A surface Ge atom (bonded to 2 Si and Ge, and to Si of the adsorbate; 1.9 Å below the adsorbate-free surface's top heavy atom) beside reacted Si2H6 (split into ClH3Si (with Cl from the slab, with no bond to the surface) and SiH3 (on Ge)) on dimerized (100) surface of Si0.5Ge0.5 with (2×1) periodicity and one chlorine atom adsorbed on each dimer atom (areal coverage of 0.82 per square nanometer) was studied in r2SCAN+rVV10 (remark: one random arrangement of the alloy; other products may be lower), where its length of the shortest germanium–silicon bond equals 2.41 Å, its length of the longest germanium–silicon bond equals 2.46 Å, its length of the Ge–Ge bond equals 2.46 Å and its r(Ge_surf–Si_ads) equals 2.39 Å.